r2SCAN shifted to the HSE06 gap run on Mg2VSbO6 (R3) finished: refractive index at long wavelengths = 1.89, electronic permittivity = 3.57, refractive index at 589 nm = 1.92, birefringence at long wavelengths = 0.013, birefringence at 589 nm = 0.014, Abbe number = 33
r²SCAN run on triclinic Ce3PuN6 (P-1) finished: sizes of spin moments (with spin-orbit coupling, Pu) = 1.87 μB, net spin moment (with spin-orbit coupling) = 1.86 μB per formula unit
r2SCAN+rVV10 run on tetragonal MnFeS2 (P-4m2) finished: electron effective mass = 1.10 m_e
r2SCAN+rVV10 run on orthorhombic BaPdBiSb (Cmcm) finished: states at the Fermi level = 0.31 per eV per atom